[transition-state theory on ωB97M-V//r2SCAN+rVV10] amorphous HfO₂ surface bearing 6.7 OH groups per nm², reaction O-H* + Hf(MeCp)2Me(OMe) → O-Hf(MeCp)2(OMe)* + CH4 (Hf(MeCp)2Me(OMe) = methoxo(methyl)bis(methylcyclopentadienyl)hafnium) at a full inhibitor layer of acetic acid (bound by AcOH + OH* → C2H3O2* + H2O; 6.7 per nm²), less one molecule per cell,, 1.19 nm² periodic slab, gas held at 10 Pa (remark: not checked against measurements; a lower path may exist; a spectator ligand has slipped on or left its metal; a surface atom is drawn up, over an unknown barrier; an unconfirmed saddle; one patch of a glass that a learned potential made; with estimated vibrations): log10 of the forward rate constant from the adsorbed state (s⁻¹) at 250 °C = -7.2
[r2SCAN+rVV10] pseudomorphic palladium on the bare (0001) surface of θ-phase TaN terminated by tantalum, 2 ML (remark: the slab's magnetism may be an artefact): work function, φ = 5.39 eV, d_min between first-ML atoms and substrate Ta = 2.70 Å, mean Bader charge per first-layer atom = -0.41 e, size of the outermost atomic layer's Hirshfeld spin moment, per atom = 0.00 Bohr magnetons, d-band center of the topmost atomic layer (E_F = 0) = -1.42 eV
[r2SCAN] monoclinic InGaZnO₄ (indium gallium zinc oxide) [P2/m], point defect V_O, ordered-cation cell, O site, neighbours 1 Ga + 3 In, d_avg = 2.15 Å, M = 0 μB (q = +2), M = 1 μB (q = +1), metastable at q = +1 (remark: one charge is never the lowest (negative U); one charge would lose its carrier to a band; such values missed their lab check): relaxation energy in charge state +2, from the equilibrium geometry of charge state +1 = 0.80 eV, Huang-Rhys parameter for charge state +2, from the relaxed geometry of charge state +1 = 30, effective phonon energy at charge +2, +2/+1 configuration coordinate = 21 meV, effective phonon energy at charge +1, +2/+1 configuration coordinate = 17 meV, full width at half maximum of the emission band at 0 K for hole capture at charge +1 = 0.42 eV
[optB88-vdW//rev-vdW-DF2] Ru(MeCp)2 adsorbed on Ru(0001) (remark: the same calculation in rev-vdW-DF2 missed its lab check on binding energies): harmonic ΔG_ads at 200 °C, 10 Pa = 0.02 eV, harmonic ΔG_ads at 300 °C, 10 Pa = 0.29 eV, harmonic ΔG_ads at 400 °C, 10 Pa = 0.55 eV
[PBEsol on r2SCAN geometries] initially adsorbate-free W(110) slab with H added at an areal density of 4.7 nm⁻², recoil ejection of H from the surface, hydrogen at the very top of the slab, attached through 3 H–W bonds, recoiling perpendicularly outward, 0 K, 0.85 nm² cell (remark: the same calculation in r2SCAN missed its lab check on differences between elements' cohesive energies): unrelaxed removal energy of neutral H (all atoms fixed) = 3.24 eV
[HSE06 on r2SCAN geometries] non-crystalline In-Ga oxide of metal composition In:Ga = 2:1, O atom (bonded to 2 In and 2 Ga at 1.89 to 2.47 Å), defect-free quenched configuration #1 (remark: such values missed their lab check; a learned potential made the glass; the sign means little, as η is near 1): nuclear quadrupole coupling constant C_Q of ¹⁷O = -2.40 MHz
[r2SCAN] In-Ga-Zn oxide (amorphous, 1:1:2 metal atomic ratio), O atom (bonded to 1 In, 1 Ga and 1 Zn; to 1 In, 1 Ga and 2 Zn without the defect; 2.39 Å from the defect) at an O vacancy (charge 0; the missing O was bonded to 1 In, 1 Ga and 2 Zn; nearest metals Zn at 1.6 Å, In at 1.9 Å, Zn at 2.3 Å, Ga at 2.5 Å and Zn at 3.2 Å) (remark: such values missed their lab check; a learned potential made the glass; it may ionize in a larger cell; includes a lasting rearrangement of the glass): nuclear quadrupole coupling constant C_Q of ¹⁷O = 3.47 MHz, quadrupolar asymmetry parameter η_Q = 0.64
[DD-RSH-CAM] orthorhombic HfZrO₄ (hafnium zirconium oxide) [Cmmm], point defect Nᵢ: nearest-neighbour distance d_NN of N (neighbour: O), charge +3 = 1.23 Å, nearest-neighbour distance d_NN of N (neighbour: O), charge +2 = 1.34 Å, nearest-neighbour distance d_NN of N (neighbour: O), charge +1 = 1.24 Å, nearest-neighbour distance d_NN of N (neighbour: O), charge 0 = 1.34 Å, nearest-neighbour distance d_NN of N (neighbour: O), charge -1 = 1.47 Å, nearest-neighbour distance d_NN of N (neighbour: Hf), charge -3 = 2.13 Å